[PBEsol on HSE06 geometries] a-HfO2-coated a-Al2O3, O vacancy with added H (charge +1; 0.5 Å into the amorphous HfO2 from the interface; nearest its centre are H at 0.0 Å, Hf at 1.9 Å and O at 2.7 Å) in a stack (remark: atoms' shifts narrowly missed their lab check; one small model of the interface; includes a wider rearrangement of the stack; atoms move off their sites): initial-state shift in the 2p binding energy of one aluminum atom caused by the defect centered 2.8 Å away = 0.10 eV, defect-induced chemical shift of the oxygen 1s binding energy (initial state, one atom, lower-valued of 2 environments at 3.0 Å from the defect centre) = -0.27 eV, initial-state O 1s core-level shift (CLS) in binding energy due to the defect for a single atom at 3.0 Å from its centre (higher in value of 2 inequivalent sites there) = 0.51 eV, initial-state shift in the 4f binding energy of one hafnium atom caused by the defect centered 3.0 Å away = 0.31 eV, initial-state shift in the 2p binding energy of one aluminum atom caused by the defect centered 3.1 Å away = 0.18 eV, initial-state shift in the 1s binding energy of one oxygen atom caused by the defect centered 3.1 Å away = 0.46 eV
[PBEsol on HSE06 geometries] a-Al2O3-coated a-In3GaZn2O8, O vacancy with added H and F (charge +2; 1.5 Å into the amorphous Al2O3 from the interface; nearest its centre are F at 1.2 Å, Al at 1.4 Å and O at 1.7 Å) in a stack (remark: atoms' shifts narrowly missed their lab check; one small model of the interface; includes a wider rearrangement of the stack): initial-state shift in the 2p binding energy of one aluminum atom caused by the defect centered 3.3 Å away = 0.40 eV, initial-state shift in the 2p binding energy of one aluminum atom caused by the defect centered 3.4 Å away = 0.30 eV, initial-state shift in the 1s binding energy of one oxygen atom caused by the defect centered 3.4 Å away = 2.89 eV, initial-state shift in the 1s binding energy of one oxygen atom caused by the defect centered 3.5 Å away = 0.58 eV, defect-induced chemical shift of the oxygen 1s binding energy (initial state, one atom, lower-valued of 2 environments at 3.8 Å from the defect centre) = 0.41 eV, initial-state O 1s core-level shift (CLS) in binding energy due to the defect for a single atom at 3.8 Å from its centre (higher in value of 2 inequivalent sites there) = 1.02 eV
[PBEsol on HSE06 geometries] Al2O3/Si(001) stack, Si dangling bond (backed by three Si) with P in place of the Si (charge 0; 0.7 Å into the Si from the interface; nearest its centre are P at 0.0 Å, Si at 2.3 Å and Si at 2.3 Å) in a stack (remark: atoms' shifts narrowly missed their lab check; one small model of the interface): initial-state shift in the 2p binding energy of one aluminum atom caused by the defect centered 4.0 Å away = -0.07 eV
[PBEsol on r2SCAN geometries] amorphous Al2O3 film with W(110) top and bottom electrodes and 6.2 × 10¹⁴ cm⁻² of extra oxygen, Si on Al's site (3.1 Å into the amorphous Al2O3 from the electrode's outer plane; nearest its centre are Si at 0.0 Å, O at 1.6 Å and O at 1.6 Å) in a stack (remark: atoms' shifts narrowly missed their lab check; one small model of the interface; the stack has a lower, rebuilt form; includes a wider rearrangement of the stack): initial-state shift in the 2p binding energy of one aluminum atom caused by the defect centered 3.4 Å away = 0.24 eV, defect-induced chemical shift of the oxygen 1s binding energy (initial state, one atom, lower-valued of 2 environments at 3.4 Å from the defect centre) = 0.05 eV, initial-state O 1s core-level shift (CLS) in binding energy due to the defect for a single atom at 3.4 Å from its centre (higher in value of 2 inequivalent sites there) = 0.12 eV, initial-state shift in the 4f binding energy of one tungsten atom caused by the defect centered 3.4 Å away = 0.11 eV
[PBEsol on r2SCAN geometries] amorphous Al2O3 between TaN(001) electrodes with 4.8 more O per nm², Ta on Al's site (2.4 Å into the amorphous Al2O3 from the electrode's outer plane; nearest its centre are Ta at 0.0 Å, O at 1.9 Å and O at 1.9 Å) in a stack (remark: atoms' shifts narrowly missed their lab check; one small model of the interface; the stack has a lower, rebuilt form): initial-state shift in the 2p binding energy of one aluminum atom caused by the defect centered 3.1 Å away = -0.11 eV, defect-induced chemical shift of the tantalum 4f binding energy (initial state, one atom, lower-valued of 2 environments at 3.2 Å from the defect centre) = -0.29 eV, initial-state Ta 4f core-level shift (CLS) in binding energy due to the defect for a single atom at 3.2 Å from its centre (higher in value of 2 inequivalent sites there) = -0.15 eV, initial-state shift in the 2p binding energy of one aluminum atom caused by the defect centered 3.3 Å away = 0.06 eV, initial-state shift in the 1s binding energy of one oxygen atom caused by the defect centered 3.3 Å away = 0.39 eV, initial-state shift in the 1s binding energy of one oxygen atom caused by the defect centered 3.4 Å away = -0.37 eV